When BaF$_{6}$Ir [R$\bar{3}$m] (-3% [11$\bar{2}$0] uniaxial strain) is calculated with r2SCAN (remark: doubtful), the calculated bandgap energy is 0.00 eV.
We ran HSE06 on NiGe [F-43m] and found that its calculated bandgap energy is 0.00 eV.
We ran r2SCAN on Mo$_{3}$Nb$_{3}$W$_{2}$ [Immm] (under biaxial strain of +1% in the (001) plane) and found that its calculated bandgap energy is 0.00 eV.
When TlVF8 [Amm2] is calculated with M06-SX, the calculated bandgap energy is 3.80 eV.
We ran r²SCAN+rVV10 on C4H5NO4S [P-1] (+3% biaxial strain in the (001) plane) and found that its calculated bandgap energy is 3.94 eV.
When O$_{6}$RuSr$_{2}$Zn [I4/m] is calculated with PBEsol, the calculated bandgap energy is 0.00 eV.
We ran rev-vdW-DF2 on C$_{10}$H$_{8}$I$_{2}$N$_{2}$Pt [C2/c] (under 6 GPa) and found that its calculated bandgap energy is 1.23 eV.
We ran WC on CrIr$_{3}$ [Pm$\bar{3}$m] (+1.5% [111] uniaxial strain, lateral dimensions fixed) and found that its calculated bandgap energy is 0.00 eV.
When AlC$_{2}$Ti$_{3}$ MAX phase is calculated with TM, the calculated bandgap energy is 0.00 eV. In the lab, AlC2Ti3 (P63/mmc) shows a band gap of 0 eV (MAX phase, a metal, no gap).
We ran sX-LDA on F$_{14}$In$_{2}$SbSc$_{3}$ [Imm2] (under 15 GPa) and found that its calculated bandgap energy is 3.91 eV.
When Bi$_{2}$PTa$_{6}$ [P$\bar{6}$2m] is calculated with SCAN+rVV10, the calculated bandgap energy is 0.00 eV.
When half-Heusler GeNiTi [F$\bar{4}$3m] (+0.8% [111] uniaxial strain) is calculated with HSE06, the calculated bandgap energy is 0.83 eV.